Compound  Symmetry  System  Theory  Remark  Result
CoRh3Ru3  R3m  (11-20) slab, 4.0-Å-thick slab  SOGGA  doubtful: it includes the strain energy of another functional's geometry  E_surf 3.1 J m⁻²
PdSrTe  I4_1md  -  DFT-r2SCAN  -  ΔH_f -1.3 eV per atom